At the ωB97X-D3(BJ) level, gaseous ZnCl2(OMe2)⁺ (doublet, cation of: dichloro(dimethyl ether)zinc) shows a Zn(center)–Cl(ligand) distance of 2.196 Å, a Zn–O distance of 1.891 Å, an angle Cl-Zn-Cl of 77 °, a smallest Cl–Zn–O valence angle of 141 ° and a θ_max(Cl–Zn–O) of 142 °.
According to transition-state theory on rev-vdW-DF2//r2SCAN+rVV10, the reaction O-H* + SnI4 → O-SnI3* + HI (first ligand exchange) on hydroxylated wurtzite ZnO(0001) with 5.6 bridging OH/nm² (slab model with a 1.08 nm² lateral cell) (remark: r2SCAN+rVV10 missed its lab check on barriers; the polar slab has an unscreened field) has a log10 k_int (k_int in s⁻¹, from an intermediate) at 100 °C of -14.4, a log10 k_int (k_int in s⁻¹, from an intermediate) at 200 °C of -8.7, a log10 k_int (k_int in s⁻¹, from an intermediate) at 300 °C of -5.0 and a log10 k_int (k_int in s⁻¹, from an intermediate) at 400 °C of -2.4.
According to transition-state theory on rev-vdW-DF2//r2SCAN+rVV10, the reaction Hf(MeCp)2Me(OMe) → C14H19HfO* + H* (by C-H scission; Hf(MeCp)2Me(OMe) = methoxo(methyl)bis(methylcyclopentadienyl)hafnium) at a full inhibitor layer of 3-hexyne (bound by hexyne → C6H9* + ½ H2; 3.2 per nm²) on clean (0001) facet of Ru (1.57 nm² surface unit cell, gas-phase pressure of 10 Pa) (remark: not checked against measurements; a product has no bond to the surface, and might desorb; assumes that the H is carried off; with estimated vibrations) has a log10(net TOF / s⁻¹) at 150 °C, without competing reactions of -21.2, a log10(net TOF / s⁻¹) at 250 °C, without competing reactions of -18.0 and a log10(net TOF / s⁻¹) at 350 °C, without competing reactions of -15.8.
At the r2SCAN+rVV10 level, the reaction [C4H9O3P]H* + RuCp2 → [C4H9O3P]Ru(C5H5)* + CpH (RuCp2 = bis(cyclopentadienyl)ruthenium) at a full inhibitor layer of butylphosphonic acid (bound by BuPO3H2 → PC4H10O3* + ½ H2; 5.4 per nm²), less one molecule per cell, on clean (111) facet of Cu (1.48 nm² of surface per supercell) (remark: not checked against measurements; a higher saddle may lie on the way; from a constrained structure, not a true saddle; the reference layer relaxed to a lower form) shows an E_TS − E(separated reactants) of 2.76 eV and a ΔE‡ (from the adsorbed state) of 3.27 eV.
According to r2SCAN meta-GGA, a near-interface Si dangling bond with three Si neighbours in HfO2/SiO2/Si(001) (0.4 Å into the Si from interface 1, the upper (001) face of Si against SiO2, total charge +1, reaction: Si-H → bare Si + H in a nearby bond) (remark: one path at one site in one model; the products have a lower arrangement; the same calculation in HSE06 missed its lab check) has an energy of the final state relative to the neutral passivated site alone and a hole at the valence edge of Si of 1.84 eV.
According to LAK ΔSCF on r2SCAN geometries, a Zr atom (bonded to 7 O at 1.99 to 2.79 Å; bonded to the added O; 3.6 Å into the amorphous ZrO2 from the electrode's outer plane) at interstitial O (1.7 Å into the amorphous ZrO2 from the electrode's outer plane) in a stack of TiN(001)–amorphous ZrO2–TiN(001) junction with O added at an areal density of 5.2 nm⁻² (remark: atoms' shifts narrowly missed their lab check; one small model of the interface; includes a wider rearrangement of the stack; atoms move off their sites; without the defect, a final state screened by an electron from the metal, up to 1 eV under the poorly screened one) has a Zr 3d CLS vs. the same atom with the defect absent of -0.25 eV.
According to r2SCAN-D4//ωB97X-D3(BJ), the F⁻ + LuF2⁺ ion-pair channel of gas-phase LuF3 under electron impact (remark: not checked against measurements) has a reaction threshold energy from thermochemistry at 0 K of 10.14 eV.
At the r2SCAN+rVV10 level, one Mo atom on free-standing monolayer 1H-WSe2 with a vacancy of one W and three of its Se neighbours (cut from the upper face) (where it lands from above) shows a Bader charge on the Mo atom of 0.76 e, a Hirshfeld spin population of Mo, N↑ − N↓ of 0.00 Bohr magnetons, a total magnetization of 0 Bohr magnetons, a nearest-neighbor Mo–Se distance of 2.50 Å and a nearest-neighbor Mo–W distance of 2.64 Å.
According to DFT (PBEsol), the Ag solute atom at the (111) surface of Ni (space group Fm-3m) (Ag dopant occupying a step-edge Ni lattice site, one dopant per 7.3 Å step length, non-reconstructed (332) vicinal slab, 11.3 Å terraces, close-packed B-step with a triangular microfacet) has a vertical distance above the unrelaxed step edge of 0.24 Å, a lateral distance from the unrelaxed step edge (positive towards the lower terrace) of 0.16 Å and a shortest Ag-Ni interatomic distance of 2.55 Å.
According to r2SCAN+rVV10, the band of the symmetric Si-C stretch of CH3 bonded to Si (mixed with the skeletal bend at Si bonded to two C, N and O; one mode per cell) at the reacting site after the step O-H* + SiMe2(NMe2)2 → O-SiMe2(NMe2)* + HNMe2 on hydroxylated α-Al2O3(0001) (15.3 bridging OH/nm²) (computational cell 1.4 nm² in area) (remark: the product may have lower forms) has an average length of the stretching bonds of 1.873 Å, a Cartesian spring constant between the bonded atoms along the internuclear axis of 14.2 eV/Å² and a band composition (share of the assigned motion) of 46 %.
According to r2SCAN+rVV10, wurtzite GaN with Zn on 12.5% of the cation sites and compensating vacancies on 4.17% of the N sites (stress-free, one quasi-random Ga42Zn6N46 cell, single domain) (remark: not checked against measurements) has a piezoelectric coefficient e33 of 0.80 C/m2, a piezoelectric coefficient e31 of -0.45 C/m2, a piezoelectric coefficient e15 of -0.31 C/m2 and an effective thin-film piezoelectric coefficient e31,f of -0.66 C/m2.
According to r2SCAN ΔSCF on r2SCAN+rVV10 geometries, a Cl atom (bonded to Si, and to Zn of the surface) of intact adsorbed SiH2Cl2 on bare amorphous InGaZnO4 (coverage 0.86 per nm²) (remark: not checked against measurements; one small patch, and a learned potential made the glass; at best metastable, as a reacted form is lower) has a ΔE_B(Cl 2p3/2) relative to Si-bonded Cl in SiH2Cl2 gas of 0.38 eV, an initial-state part of BE(Cl 2p3/2) − BE(2p3/2 of Si-bonded Cl in SiH2Cl2 gas) of 1.88 eV and a final-state contribution to the Cl 2p3/2 core-level shift relative to Cl bonded to Si in gas-phase SiH2Cl2 of -1.50 eV.
According to r2SCAN meta-GGA, a complex of a N interstitial defect and a N interstitial defect in diamond cubic Si (space group Fd-3m) (charge 0, C2h symmetry, local vibrational mode: the 2nd highest of 8, shared by the defect's N and N) has an angular deviation from ⟨111⟩ of the motion of the other atom of the defect's nitrogen pair of 9 °.
According to ωB97M-V//r2SCAN+rVV10, the reaction O-H* + Hf(NMe2)4 → O-Hf(NMe2)3* + HNMe2 (Hf(NMe2)4 = tetrakis(dimethylamido)hafnium) at a full inhibitor layer of butylamine (bound by BuNH2 + OH* → C4H10N* + H2O; 4.2 per nm²), less one molecule per cell, on OH-terminated amorphous HfO2 (6.7 OH nm⁻²) (1.19 nm² of surface per supercell) (remark: not checked against measurements; one patch of a glass that a learned potential made; the separated products may be too high) has a reaction energy between isolated reactants and isolated products of -1.23 eV.
At the r2SCAN+rVV10 level, a surface N atom (bonded to 2 H and Si, and to Al of the adsorbate; 0.9 Å below the adsorbate-free surface's top heavy atom) beside intact adsorbed AlMe3 on amorphous Si3N4 with 4.3 NH2 and 4.3 NH per nm² (coverage 0.86 per nm²) (remark: one small patch, and a learned potential made the glass; the surface is metastable, as it has a lower form) shows a N-H bond distance of 1.02 Å, a N-Si bond distance of 1.81 Å and a length of the N-Al bond to the adsorbed species of 2.04 Å.
According to r2SCAN+rVV10, the etch step (*O)SiF3 + FNO(g) → *ONO + SiF4(g) (FNO breaking the last Si-O back bond; once the site has reacted with 1 HF) on a-SiO2 with 4.1 F atoms/nm² (initial d(Si-F) = 1.56, 1.57, 1.57 Å and d(Si-O) = 1.61 Å at the reacting Si, 1.61 Å bond broken, cell area 1.45 nm²) (remark: one patch of a glass that a learned potential made; one site of one small amorphous model; the surface is metastable, as it has a lower form) has a new O-N bond length in the product of 1.60 Å.